{"formula": "orthorhombic MnNiGe", "xc": "r2SCAN", "mass per unit volume [g/cm3]": 7.83, "decomposition energy (negative if stable) [meV atom⁻¹]": 14, "cohesive energy [eV per atom]": 4.24, "total DOS at the Fermi energy [per eV per atom]": 0.45}
{"formula": "trigonal MgSn2Sb2", "sg": "P-3m1, no. 164", "xc": "r²SCAN+rVV10", "average volume per atom [Å^3/atom]": 28.6}
{"formula": "tetragonal Mn2Ir3Al3", "sg": "P4/mmm, no. 123", "xc": "r2SCAN", "rigidity modulus [GPa]": 101, "tensile modulus [GPa]": 253}
{"formula": "MnFeCo2", "sg": "Fm-3m", "case": "(331) surface", "xc": "r2SCAN", "E_vac − EF [eV]": 4.32}
{"formula": "tetragonal TlNi2Te2", "sg": "I4/mmm, no. 139", "xc": "r2SCAN", "total magnetic moment per atom [μB per atom]": 0.22}
{"formula": "orthorhombic Ti6Fe24AlSi17", "sg": "Immm, no. 71", "xc": "r2SCAN", "ΔEf [eV per atom]": -0.42}
{"formula": "GeTeSe4", "sg": "P21/c", "xc": "r²SCAN+rVV10", "mass per unit volume [g/cm3]": 4.58, "decomposition energy (negative if stable) [meV atom⁻¹]": 68, "cohesive energy [eV per atom]": 2.98}
{"formula": "Ca3Mg2Fe(CO3)6", "sg": "P-1", "xc": "r²SCAN+U", "rigidity modulus [GPa]": 42, "tensile modulus [GPa]": 111}